Simulation summary

a (011)-oriented PdNi3Si4 surface (P2_1/m) (spin polarization neglected) was studied in r2SCAN meta-GGA, where its work function equals 4.70 eV.
The (001) surface of Ta2Ge (Pnma) was studied in r2SCAN meta-GGA, where its work function equals 4.41 eV.
Within r2SCAN+rVV10, a (100)-oriented B1 neodymium monoselenide surface is found to have a work function of 2.68 eV.
a (102)-oriented CuLaSb2 surface (P4/nmm) was studied in r2SCAN+rVV10, where its work function equals 3.86 eV.